MS1 gives CrPt2Ni (P4/mmm) a magnetic moment of 1.0 μB per atom.

LDA gives MnV3P2 (I4mm) a magnetic moment of 0.5 μB per atom.

HSE06 predicts that Y3Co2Ga (P4/mmm) (-2.25% biaxial strain in the (001) plane, other dimensions held) has a density of states within about 0.2 eV of the Fermi level of 0.389 states/eV per atom, a spin polarisation near the Fermi level of 4.99 %, a largest spin moment on one atom of 1.635 μB and a mean in-plane stress, positive in tension of -3.737 GPa.

r2SCAN predicts that V2Ni2PtPd (Pmm2) (-1.5% biaxial strain in (100), no Poisson relaxation) (remark: without LO-TO splitting) has a highest zone-center phonon of 291 cm⁻¹.

HSE06 predicts that LaZnSi3 (I-4m2) has a volume of 19 Å³ per atom.

HLE16 predicts that Sc2HfO5 (C2/c) (remark: doubtful) has a hole mass (harmonic mean over directions) of 2.734 m_e.

BEEF-vdW gives Cu2CdSnSe3Te (Cm) a lowest optical phonon at the zone centre (negative if imaginary) of 43.65 cm⁻¹.

r²SCAN-L predicts that Sc3CuAl2 (P4/mmm) has a density of states within about 0.2 eV of the Fermi level of 0.618 states/eV per atom.